First-principles data

Ge₄Se₃S in P1̄, No. 2, B substitutional on S (B_S), an ordered alloy; HSE; minimum B–Ge interatomic distance in charge state +1 2.01 Å; off-center displacement of B (charge state +1) 1.13 Å; minimum B–Ge interatomic distance in charge state -1 2.10 Å; off-center displacement of B (charge state -1) 0.24 Å; minimum B–Ge interatomic distance in charge state -2 2.10 Å; off-center displacement of B (charge state -2) 0.21 Å